At the MACE-MPA-0 (machine-learned potential) level, Fe3Ni2 (P4/mmm) shows a formation energy per atom of -0.02 eV per atom.

According to r2SCAN-L, Ag4CdSc5 (#123) has a calculated energy gap of 0.00 eV.